ωB97M-V//r2SCAN+rVV10 predicts that trichloro(cyclopentadienyl)hafnium adsorbed on a full inhibitor layer of acetic acid (bound by AcOH + OH* → C2H3O2* + H2O; 3.4 per nm²), less one molecule per cell, on amorphous SiO2 film surface with an areal OH density of 4.1/nm² (simulation cell cross-section 1.45 nm²) (remark: not checked against measurements; one patch of a glass that a learned potential made; the slab has a lower form) has a non-dissociative adsorption energy (negative if bound) of -1.03 eV.
HSE06 on r2SCAN geometries predicts that a Zn atom (bonded to 4 O at 1.89 to 2.10 Å) in amorphous InGaZnO4 of low density (5.53 g/cm³) (defect-free, quenched sample 7) (remark: such values missed their lab check; a learned potential made the glass) has a QCC C_Q for Zn-67 of -20.1 MHz.